Calculated properties

According to optB88-vdW//rev-vdW-DF2, the reaction CH3CHCH* → CH2CHCH* + H* on Al-terminated NiAl(100) (remark: not checked against measurements) has a reaction energy relative to isolated adsorbed species, without coadsorbate interactions of -0.50 eV. According to HSE06, the Te-vacancy pair (TeP–VGa) in gallium monophosphide (GaP) (charge -1, spin 1/2, about Cs symmetry, nucleus: P with 3 Ga at 2.35 Å, with the most spin) has a Voronoi spin population of the atom of 0.640 electrons, a l = 0 projected spin population in the atom's PAW sphere of 0.025 electrons, a p-orbital spin population in the atom's PAW sphere of 0.338 electrons and an atomic d spin population ρ$_d$ (PAW sphere) of -0.001 electrons. At the rev-vdW-DF2//r²SCAN+rVV10 level, the reaction La(CF3COO)2* + F* + CF3COOH(g) → La(CF3COO)3* + HF(g) at a top La atom (originally bonded to 9 F) on LaF$_3$(0001) slab (1.33 nm² slab cell) (remark: not checked against measurements) shows a reaction energy of ligand uptake of -0.18 eV. According to DD-r²SCAN, Bi on Si's site next to interstitial Si in diamond cubic Si (Fd-3m) (net spin 1 μB at charge +2 and 0 μB at charge +1, in a metastable form at charge +2) (remark: one charge is never the lowest (negative U); the pair isn't bound at some charges) has a transition level ε(2+/+) measured from the VBM of 0.38 eV and a transition level ε(2+/+) measured down from the CBM of 0.77 eV. At the rev-vdW-DF2//r²SCAN+rVV10 level, the reaction O-H* + Sn(NEtMe)4 → O-Sn(NEtMe)3* + HNEtMe (first ligand exchange) on hydroxylated rutile SnO$_2$(110) at terminal and bridging OH coverages of 4.7 and 4.7 per nm² (in-plane supercell area 1.29 nm²) (remark: not checked against measurements; other bonds change too; sensitive to the slab's thickness) shows a reactant adsorption energy (negative if bound) of -0.98 eV, a reaction energy with both reactants and products at infinite separation of -0.89 eV, a product-complex energy relative to the separated reactants (products adsorbed, not yet desorbed) of -1.77 eV and a product desorption energy of 0.87 eV. At the PBEsol on HSE06 geometries level, Si on Al's site next to Y on Al's site in wurtzite AlN (P63mc) (charge 0, spin 1/2, about C1 symmetry, nucleus: Al with 4 N at 1.87 to 1.90 Å, 3.13 Å from the atom with the most spin) (remark: the isotropic part lacks core polarization) shows an isotropic hyperfine parameter a for ²⁷Al of 42.1 MHz and a b(²⁷Al) = (A$_∥$ − A$_{iso}$)/2 of 1.61 MHz. According to r²SCAN molecular dynamics, the recoil ejection of HfF4 from the surface of reconstructed clean monoclinic HfO$_2$(001) after O → 2 F replacement at a density of 11.4 per nm² (one trajectory at a recoil energy of 19.1 eV, collective outward-normal kick to HfF$_4$ including bridging ligands, 2 Hf-O, 1 Hf-F and 4 F-Hf surface bonds, Hf 1.22 Å below the highest atom, 1.06 nm² cell, 0 K) (remark: may be off, as the trajectory didn't conserve energy well) has a normal kinetic energy of HfF$_4$ at 14.78 fs of 16.22 eV, a normal kinetic energy of HfF$_4$ at 29.65 fs of 12.74 eV, a normal kinetic energy of HfF$_4$ at 47.9 fs of 10.03 eV, a normal kinetic energy of HfF$_4$ at 64.85 fs of 8.31 eV, a normal kinetic energy of HfF$_4$ at 85.54 fs of 6.97 eV and a normal kinetic energy of HfF$_4$ at 108.88 fs of 5.79 eV. According to r2SCAN, an O atom (bonded to 1 Ga and 3 Zn; 3.74 Å from the defect) at interstitial H (charge -1; as a hydroxyl; nearest metals Zn at 2.2 Å, Zn at 2.4 Å, Zn at 2.5 Å, Zn at 2.6 Å and Zn at 2.7 Å) in amorphous Ga-Zn oxide (Ga:Zn = 1:2) (remark: not checked against measurements; a learned potential made the glass; metals trap two of the electrons, and in HSE06 such forms are almost never as stable as charge +1; includes a lasting rearrangement of the glass; without the cell's charged background, about 0.2 eV higher per unit of positive charge; with the core hole its sign may differ) has an initial-state oxygen 1s core-electron binding energy minus its mean value in the film without defects of -0.01 eV and an initial-state contribution to the O 1s binding energy shift, referenced to the same atom with no defect present of -0.32 eV.